First-principles data

ScGaN2 [P-3m1] by PBEsol -> mean atomic volume 10.3 Å^3/atom
ordered Sn1.5Si1.5P4 [P-6, hexagonal], at p = 1 GPa by PET-OMat-S (machine-learned potential) -> mean atomic volume 25.1 Å^3/atom
PtNiGeSi [Pmn21], +1.6% biaxial strain in the (100) plane by PET-MAD-S 1.6 (machine-learned potential) -> mean atomic volume 14.5 Å^3/atom
WMo3O12 [Pm], -2.4% uniaxial strain along [100] by rev-vdW-DF2 -> mean atomic volume 12.7 Å^3/atom
FeMnCdPb [P4mm, tetragonal] by PBEsol -> mean atomic volume 17.4 Å^3/atom
CdZnSSe [Cm], +1.5% biaxial strain in the (010) plane by Stillinger-Weber (force field) -> mean atomic volume 24.2 Å^3/atom
ordered Sn0.4375Si0.5625 [R3m, rhombohedral] by PBEsol -> mean atomic volume 26.0 Å^3/atom
GaAl2As3 [P3m1, trigonal], -1% (11-20) biaxial strain by GFN1-xTB (tight binding) -> mean atomic volume 22.2 Å^3/atom
BaCaTi2O6 [P4/mmm, tetragonal] by PBEsol -> mean atomic volume 11.9 Å^3/atom
GaB5N3P3 [P-6m2] by rev-vdW-DF2 -> mean atomic volume 13.2 Å^3/atom
ordered Ta0.5Nb0.5Te4 [P422, tetragonal] by PBEsol -> mean atomic volume 28.5 Å^3/atom
Pt2Ni2GeSi3 [Pm, monoclinic], +0.8% (001) biaxial strain by PBEsol -> mean atomic volume 13.8 Å^3/atom